First-principles data

Calculations on CaMg(TeO3)2 (P21/c) with DFT (r2SCAN) yield an atomic volume of 13.6 Å³ per atom.

Calculations on hexagonal CsLuO$_2$ (#194) with DFT (r2SCAN) yield an atomic volume of 17.6 Å³ per atom.

With r²SCAN+rVV10, we obtain for tetragonal Ba$_2$Zn (#139) an atomic volume of 42.4 Å³ per atom.

Calculations on monoclinic Tl$_2$Hg$_3$SeS$_3$ (#9) (no spin) with r²SCAN+rVV10 yield an atomic volume of 26.1 Å³ per atom.

Calculations on tetragonal LiIn$_2$Pb (#123) with DFT (r2SCAN) yield an atomic volume of 24.6 Å³ per atom.

With DFT (r2SCAN), we obtain for orthorhombic thallous borohydride (TlBH$_4$) (#62) an atomic volume of 12.9 Å³ per atom.

Calculations on Hf2N2S (Immm) with DFT (r2SCAN) yield an atomic volume of 16.6 Å³ per atom.

Calculations on tetragonal BeICl (#137) with r²SCAN+rVV10 yield an atomic volume of 26.5 Å³ per atom.